Computed values

When CoO₅RuSr (space group C2/c) is calculated with r2SCAN+U, the E_f is -1.77 eV atom⁻¹.

We ran r2SCAN on CaLa₂Zn₈ (space group Immm) and found that its E_f is -0.33 eV atom⁻¹.

We ran r2SCAN on BiCa₂NSn (space group P4/mmm) and found that its unscreened Drude plasma frequency ħω_p is 3.89 eV, its smallest principal Drude plasma energy ħω_p is 3.81 eV, its energy of the lowest plasmon mode is 12.98 eV, its plasmonic FOM (−Re ε/Im ε) at 633 nm is 0.11, its solar absorptivity of the opaque material is 43 % and its VLT (10 nm film) is 31 %.

When Sc2Ni2Si (space group C2/c) is calculated with r2SCAN, the E_f is -0.72 eV atom⁻¹.

We ran r2SCAN on Cs₄F₁₂Pb₃Sr (space group Im3̄m) and found that its EFG Vzz (Cs) is 0.35 ×10²¹ V/m², its cesium electric field gradient (EFG) asymmetry parameter is 0.00, its magnitude of the Cs quadrupole coupling constant is 0.029 MHz, its highest NQR transition frequency for Cs is 0.006 MHz, its EFG Vzz (Sr) is 0.00 ×10²¹ V/m² and its EFG Vzz (Pb) is 2.18 ×10²¹ V/m².

When Cl₇Cu₂KRb₂ (space group I4/mmm) is calculated with r2SCAN+U+rVV10, the number of electrons in occupied 4p states per Rb atom is 6.0, the band center ε_4p − EF of occupied Rb states is -9.49 eV, the number of electrons in occupied 3p states per K atom is 6.0, the band center ε_3p − EF of occupied K states is -12.10 eV, the number of electrons in occupied 3d states per Cu atom is 9.4 and the band center ε_3d − EF of occupied Cu states is -3.52 eV.

When TiPtP (space group P-62m) is calculated with r2SCAN, the titanium 3d density of states at the Fermi energy per eV per titanium atom is 1.48, the platinum 5d density of states at the Fermi energy per eV per platinum atom is 0.19 and the phosphorus 3p density of states at the Fermi energy per eV per phosphorus atom is 0.074.

When Cr₂O₈PbSr (space group P3̄m1) is calculated with r2SCAN, the in-plane (ab) electron effective mass is 2.5 m₀ and the electron effective mass along the c axis is 2.2 m₀.